Simulation summary

DFT (PBE) gives TaW<sub>2</sub>Fe<sub>9</sub> [R-3m, no. 166] a formation energy of 0.04 eV/atom.
DFT (PBEsol) gives Zn3SeTe2 [C2/m] a formation energy of -0.23 eV/atom.
DFT (PBE) predicts that TaC [P-62m, no. 189] has a formation energy of -0.15 eV/atom. As measured, TaC (Fm-3m) has a formation enthalpy of -144.1 kJ/mol, or -0.7467 eV/atom (298 K).
PET-MAD-S 1.6 (machine-learned potential) predicts that Nb<sub>4</sub>CN<sub>3</sub> [P3m1, no. 156] has a formation energy of -1.01 eV/atom.